DFT results

Calculations on anatase-type tantalum oxynitride with r2SCAN yield a bulk modulus of 221 GPa.
Calculations on Fe2Co in P-3m1, no. 164 with r2SCAN yield a bulk modulus of 197 GPa.
With r2SCAN, we obtain for MgTi2Ta2N5 in R-3m a bulk modulus of 284 GPa.
Calculations on Sc3O4 in I-43m, no. 217 with r2SCAN yield a bulk modulus of 111 GPa.